1. ordinary Si-Si bond in the interfacial region of SiO2 on relaxed Si0.5Ge0.5(001), 0.7 Å into the Si0.5Ge0.5 from interface 2, at a site bonded to 1 Ge + 1 O + 2 Si: HISS (remark: one site in one model; shallow levels aren't counted) defect charge q stable over the whole Si0.5Ge0.5 bandgap 0.00 e